First-principles data

1. oxygen vacancy with incorporated nitrogen near the interface between amorphous HfO₂ and the amorphous SiO₂ beneath it, 5.5 Å into the a-HfO₂ from interface 1: TASK (remark: one site in one model; the defect moves or rebonds away from this site; includes a wider rearrangement of the stack; an unsure charge correction; the same calculation in HSE06 missed its lab check) Fermi level above the amorphous HfO₂ VBM at which charge states +4 and 0 have equal formation energy 1.49 eV